Computed values

At the LAK on r2SCAN geometries level, an In atom (neighbours O at 2.08, 2.15, 2.17, 2.35 and 2.46 Å; nearest metal Ga at 2.96 Å; 2.09 Å from the defect) with the most spin in its sphere at an O vacancy (charge +1; the missing O was bonded to 2 In, 1 Ga and 1 Zn; nearest metals Ga at 2.1 Å, In at 2.1 Å, Zn at 2.6 Å, In at 2.6 Å and Zn at 3.5 Å) in reduced-density amorphous InGaZnO4 (ρ = 4.75 g cm⁻³) (remark: not checked against measurements; a learned potential made the glass; the isotropic part lacks core polarization; this form is never the stable one in HSE06) shows an A_iso(¹¹⁵In) of 1920 MHz, a principal value of A(¹¹⁵In) with the smallest magnitude of 1872 MHz, a ¹¹⁵In hyperfine interaction along the principal axis of second-strongest coupling of 1875 MHz and a largest-magnitude principal value of the ¹¹⁵In hyperfine tensor of 2012 MHz.